{"formula": "H-covered Si(001)-(2×1) with rebonded SB step edges, apart from the reacting sites", "case": "reaction Si2H6(g) → SiH3* + SiH3* (dissociative adsorption) at the two atoms of the upper terrace's last dimer (bare Si and bare Si), in-plane supercell area 4.73 nm²", "xc": "HSE06-D3(BJ)//r2SCAN+rVV10 with a ωB97M-V cluster correction", "remark": "not checked against measurements", "E_ads before reaction (negative = bound) [eV]": -0.46, "reaction energy ΔE, separated reactants → product [eV]": -2.68}
{"formula": "α-cristobalite SiO2(101) with 4.9 single Si-OH groups per nm²", "case": "etch step (*O)3SiF + HCl(g) → (*O)2SiClF + *OH (HCl breaking the Si-O back bond), 1.63 nm² slab cell", "xc": "RPBE//r2SCAN+rVV10", "remark": "not checked against measurements", "E_ads before reaction (negative = bound) [eV]": -0.17, "ΔE_rxn (separated reactants → product) [eV]": 1.39, "minimum ΔE_rxn over the sites sampled (separated reactants → product) [eV]": 0.55}
{"formula": "Si0.5Ge0.5(100)-(2×1):H (one H per dimer atom)", "case": "etch step (*Ge)(*GeH)(*Si)SiH + HCl(g) → (*GeH)(*Si)SiHCl + *GeH (HCl breaking the Si-Ge back bond), 1.22 nm² surface cell, reaction at Si breaking its 2.40 Å bond, initial-state bond distances 1.49 Å (H), 2.36 Å (Si), 2.40 Å (Ge) and 2.45 Å (Ge)", "xc": "HSE06-D3(BJ)//r2SCAN+rVV10", "remark": "not checked against measurements; one random arrangement of the alloy", "adsorption energy E_ads before reaction (negative = exothermic) [eV]": -0.25, "ΔE (separated reactants → product) [eV]": -0.07}